First-principles data

r2SCAN gives a neutral cobalt-site vacancy (VCo) (site 2 of 2) in TiCo2Pt (P4_2/mmc, tetragonal) (calculated in a cell of 32 atoms) (remark: doubtful) a density of states N(E) averaged over approximately E_F ± 0.4 eV of 0.508 states/eV per atom, a spin polarization ratio near the Fermi energy of -76.09 %, a net spin magnetic moment per cell of 13.28 μB and a maximum local spin moment of 1.518 μB.
PET-OMAD-S (machine-learned potential) gives a neutral rhodium-site vacancy (VRh) (next to 6 Ga and 3 Mg) in MgRhGa (P31m, trigonal) (27-atom cell, chemical potentials of the pure elements) a ΔE_f of 1.06 eV.
r2SCAN gives the (111) surface of antifluorite Mg2Ge (Fm-3m) (14.7 Å film) a mean nearest-neighbour distance of 2.725 Å, a slab thickness between the outermost nuclei of 12.49 Å and a shortest interatomic distance of 2.679 Å.
PBEsol gives the (110) face of Ta4WMn5 (P4/mmm, tetragonal) (film thickness 8.5 Å) a work function of 4.75 eV.
BEEF-vdW gives the (010) face of Co3NiCu3 (Imm2, orthorhombic) (film thickness 8.7 Å) a calculated VBM–CBM gap of 0.00 eV.
PBEsol predicts that nickel on the copper site (NiCu) (site 1 of 2) in enargite Cu3AsS4 (1 in every 12 substituted) has a density of states N(E) averaged over approximately E_F ± 0.4 eV of 0.315 states/eV per atom.
PBEsol predicts that antifluorite potassium hexabromorhenate (Fm-3m, cubic) (remark: not the ground state) has a calculated VBM–CBM gap of 0.63 eV.
PET-MAD-S 1.6 (machine-learned potential) gives Zr2S (P-3m1) a V/N of 20.3 Å^3/atom.
MS-B86bl gives Ge substituting for Sb in GaAl3N2Sb2 (Cmm2) (1 in 8) a density of states N(E) averaged over approximately E_F ± 0.4 eV of 0.244 states/eV per atom.
r²SCAN+SOC predicts that lithium on the gold site (LiAu) in TiAu4 (C2/m, monoclinic) (1 in every 24 substituted) (remark: doubtful: it includes the strain energy of another functional's geometry) has a ΔE_sub of -0.67 eV.
SOGGA predicts that aluminum on the lead site (AlPb) (site 1 of 2) in ordered K0.5Na0.5PbBr3 (R3, rhombohedral) (1 in every 6 substituted) (remark: doubtful: the moment doesn't fit the electron count, so bands are partly filled on this k-mesh) has a net spin magnetic moment per cell of 0.778 μB and a maximum local spin moment of 0.141 μB.
rVV10 gives TaI3Br (C2/m, monoclinic) a V/N of 34.5 Å^3/atom.